In the lab, Cu2ZnSiS4 (wurtz-stannite, Pmn21) shows a smallest direct gap of 3.48 eV (single crystal, E parallel to c, extrapolated to 0 K, piezoreflectance). Within r2SCAN+SOC, stannite Cu2ZnSiS4 in I-42m, #121 is found to have a theoretical minimum direct band gap of 1.631 eV.
trigonal ScIrCoO6 in P312, #149 (lattice parameters set to LaIrCoO6 values) was studied in PBEsol, where its density of states within about 0.2 eV of the Fermi energy equals 0.622 states/eV per atom, its spin polarization ratio near the Fermi energy equals -21.31 % and its largest on-site spin moment equals 0.794 Bohr magnetons.
Within SCAN+rVV10, rhombohedral Cs2RbRhF6 in R-3, #148 (remark: doubtful) is found to have a theoretical energy band gap of 3.06 eV.
Within HSE06, orthorhombic ordered Ba0.5Sr0.5MnSnSb in Amm2, #38 is found to have a ΔEf of -0.51 eV per atom.